crystal, space group, case, theory, result
rhombohedral Sn4Sb3, R-3m, start: PBEsol, G₀W₀@PBEsol, inelastic lifetime τ of 2 eV electrons from PBEsol-based G0W0 10.3 fs; hot-electron inelastic scattering length at 2 eV by G0W0 starting from PBEsol 14.3 nm; inelastic lifetime τ of 2 eV holes from PBEsol-based G0W0 7.6 fs; PBEsol+G₀W₀ inelastic mean free path (IMFP) of 2 eV holes 6.6 nm; hot-electron inelastic scattering length at 5 eV by G0W0 starting from PBEsol 2.4 nm
tetragonal Fe2Pd, I4/mmm, -, G₀W₀@PBEsol, inelastic lifetime τ of 2 eV electrons from PBEsol-based G0W0 1.8 fs; hot-electron inelastic scattering length at 2 eV by G0W0 starting from PBEsol 0.7 nm; hot-electron inelastic scattering length at 5 eV by G0W0 starting from PBEsol 1.2 nm; inelastic lifetime τ of 2 eV holes from PBEsol-based G0W0 2.9 fs; PBEsol+G₀W₀ inelastic mean free path (IMFP) of 2 eV holes 0.6 nm; majority/minority spin ratio of the hot-electron mean free path at 2 eV from one-shot GW on top of PBEsol 29.0
Cu2Si, P63/mmc, start: PBEsol, G₀W₀@PBEsol, inelastic lifetime τ of 2 eV electrons from PBEsol-based G0W0 10.1 fs; hot-electron inelastic scattering length at 2 eV by G0W0 starting from PBEsol 9.6 nm; inelastic lifetime τ of 2 eV holes from PBEsol-based G0W0 15.4 fs; PBEsol+G₀W₀ inelastic mean free path (IMFP) of 2 eV holes 9.1 nm; hot-electron inelastic scattering length at 5 eV by G0W0 starting from PBEsol 2.7 nm
tetragonal Fe2CoRh, P4/mmm, -, G₀W₀@PBEsol, inelastic lifetime τ of 2 eV electrons from PBEsol-based G0W0 2.2 fs; hot-electron inelastic scattering length at 2 eV by G0W0 starting from PBEsol 1.5 nm; hot-electron inelastic scattering length at 5 eV by G0W0 starting from PBEsol 1.1 nm; inelastic lifetime τ of 2 eV holes from PBEsol-based G0W0 5.1 fs; PBEsol+G₀W₀ inelastic mean free path (IMFP) of 2 eV holes 0.7 nm; majority/minority spin ratio of the hot-electron mean free path at 2 eV from one-shot GW on top of PBEsol 22.1
AlB2, P6/mmm, start: PBEsol, G₀W₀@PBEsol, inelastic lifetime τ of 2 eV electrons from PBEsol-based G0W0 18.2 fs; hot-electron inelastic scattering length at 2 eV by G0W0 starting from PBEsol 23.0 nm; inelastic lifetime τ of 2 eV holes from PBEsol-based G0W0 22.9 fs; PBEsol+G₀W₀ inelastic mean free path (IMFP) of 2 eV holes 25.1 nm; hot-electron inelastic scattering length at 5 eV by G0W0 starting from PBEsol 4.1 nm
PoTe, Fm-3m, start: PBEsol, G₀W₀@PBEsol, inelastic lifetime τ of 2 eV electrons from PBEsol-based G0W0 5.1 fs; hot-electron inelastic scattering length at 2 eV by G0W0 starting from PBEsol 5.6 nm; inelastic lifetime τ of 2 eV holes from PBEsol-based G0W0 5.8 fs; PBEsol+G₀W₀ inelastic mean free path (IMFP) of 2 eV holes 6.2 nm; hot-electron inelastic scattering length at 5 eV by G0W0 starting from PBEsol 5.2 nm
palladosilicide (Pd2Si), -, start: PBEsol, G₀W₀@PBEsol, inelastic lifetime τ of 2 eV electrons from PBEsol-based G0W0 17.5 fs; hot-electron inelastic scattering length at 2 eV by G0W0 starting from PBEsol 9.6 nm; inelastic lifetime τ of 2 eV holes from PBEsol-based G0W0 15.7 fs; PBEsol+G₀W₀ inelastic mean free path (IMFP) of 2 eV holes 1.7 nm; hot-electron inelastic scattering length at 5 eV by G0W0 starting from PBEsol 2.1 nm
trigonal Mn3Ni2Cu, P-3m1, -, G₀W₀@PBEsol, inelastic lifetime τ of 2 eV electrons from PBEsol-based G0W0 2.8 fs; hot-electron inelastic scattering length at 2 eV by G0W0 starting from PBEsol 1.0 nm; hot-electron inelastic scattering length at 5 eV by G0W0 starting from PBEsol 0.9 nm; inelastic lifetime τ of 2 eV holes from PBEsol-based G0W0 3.8 fs; PBEsol+G₀W₀ inelastic mean free path (IMFP) of 2 eV holes 0.4 nm; majority/minority spin ratio of the hot-electron mean free path at 2 eV from one-shot GW on top of PBEsol 19.8